Formula; System; Functional; Remark; Calculated gap between the highest occupied and lowest unoccupied levels of the thin slab, surface states included, after the step and loss of any gaseous product [eV]; Vacuum-referenced energy of the slab's highest occupied state after reaction and desorption of any volatile product [eV]; Lowest unoccupied energy level of the slab relative to vacuum after the reaction step and removal of any gaseous product [eV]
bare β-Si3N4(0001); "etch step *Si + *NH2 + HBr(g) → *Si-Br + NH3(g) (HBr turning NH2 into NH3; once the site has reacted with 2 HBr), 1.50 nm² cell"; HSE06-D3(BJ)//r2SCAN+rVV10; "a ligand bridges two atoms, which the equation doesn't show; the surface is metastable, as it has a lower form"; 3.72; -6.86; -3.14